{"compound": "Hf2SnSiO8", "space_group": "P-1", "method": "r²SCAN", "remark": "doubtful: it includes the strain energy of another functional's geometry", "energy of mixing from Sn3SiO8 and Hf3SiO8 in the R-3 structure [meV/atom]": -1.397}